Computed values

DFT-PBEsol predicts that the Mn-Ru-Zn compound Mn3Ru4Zn (R-3m, no. 166) has a magnetization M of 0.92 μB/atom.
DFT-r2SCAN predicts that Mo2VTe4 (molybdenum vanadium telluride) (P-1, no. 2) (on the lattice of Ti2VTe4) (remark: doubtful: the cells may be in different spin or electronic states, so their differences needn't come from the stated change) has a magnetization M of 0.28 μB/atom.
DFT-PBEsol predicts that VCrIr6 (P4/mmm) has a magnetization M of 0.17 μB/atom.
DFT-PBEsol predicts that Cu2FeSiS4 (Pmn21) (spins up-up-down-down) has a magnetization M of 0.00 μB/atom.
rVV10 predicts that Hf2VS2Se4 (P-3m1, no. 164) (-1.6% uniaxial strain along [0001]) has a magnetization M of 0.12 μB/atom.
PBEsol+SOC predicts that the Ce-Li-Zn compound CeLi2Zn3 (P6/mmm, no. 191) has a magnetization M of 0.14 μB/atom.
DFT-r2SCAN gives pyrochlore Y2Mo2O7 a magnetization M of 0.36 μB/atom.
HSE06+D3(BJ) predicts that PdNO2F6 (Cmmm, no. 65) has a magnetization M of 0.10 μB/atom.
BEEF-vdW predicts that Co2IrSi2 (cobalt iridium silicide) (P3m1, no. 156) has a magnetization M of 0.20 μB/atom.
N12 gives AuFeClBr3 (P1, no. 1) a magnetization M of 0.00 μB/atom.
HISS gives the Rh-Co compound RhCo7 (P-6m2, no. 187) a magnetization M of 1.85 μB/atom.
DFT-HSE06 gives Co6CAs2 (P-31m, no. 162) (at 10 GPa) a magnetization M of 1.23 μB/atom.
SOGGA11 gives Mn2Co3Au3 (Pmmm) (on the lattice of Mn2Pd3Au3) a magnetization M of 1.63 μB/atom.
DFT-HSE06 gives the Cr-Au compound CrAu3 (Pm-3m, no. 221) (+2% biaxial strain in the (001) plane) a magnetization M of 1.18 μB/atom.
DFT-HSE06 gives Pb2CuWO6 (C2/m) a magnetization M of 0.10 μB/atom.
rMS-RPBEl predicts that MnPbSb2O8 (Cmmm, no. 65) has a magnetization M of 0.29 μB/atom.